Simulation summary

| Compound | Case | Functional | Remark | N-F bond distance [Å] | d(N–Pd_surf) [Å] | Height z (z = 0 at the top heavy atom of the adsorbate-free surface) [Å] |
|---|---|---|---|---|---|---|
| adsorbate-free Pd (111) facet | N atom (in F2N; bonded to 2 F, and to Pd of the surface) of reacted NF3 (split into F2N (on Pd) and F (on Pd)), adsorbate coverage of 0.95 per nm² | r2SCAN+rVV10 | other products may be lower | 1.41 | 1.96 | 2.1 |